non-crystalline Al₂O₃ with 7.2 surface OH groups per square nanometer, reaction PhCOOH → C7H5O2* + H* (by O-H scission; PhCOOH = benzoic acid), 1.11 nm² surface unit cell; ωB97M-V//r2SCAN+rVV10 (remark: r2SCAN+rVV10 missed its lab check on barriers; one patch of a glass that a learned potential made; other bonds change too; the slab has a lower form); TS energy relative to separated reactants: -1.29 eV
non-crystalline SiO₂ with 4.1 surface OH groups per square nanometer, reaction O-H* + HfCp2Cl2 → O-Hf(C5H5)Cl2* + CpH (HfCp2Cl2 = dichlorobis(cyclopentadienyl)hafnium) at a full inhibitor layer of acetic acid (bound by AcOH + OH* → C2H3O2* + H2O; 3.4 per nm²), less one molecule per cell,, 1.45 nm² surface unit cell; ωB97M-V//r2SCAN+rVV10 (remark: not checked against measurements; one patch of a glass that a learned potential made; the slab has a lower form); TS energy relative to separated reactants: 0.89 eV; barrier height measured from the adsorbed state: 1.96 eV; ΔE_TS = E_TS(with inhibitor) − E_TS(without inhibitor), best site on each surface: 0.71 eV; ΔE_rxn (separated reactants → adsorbed products): -0.59 eV; ΔE_r for non-interacting reactants going to non-interacting products: -0.09 eV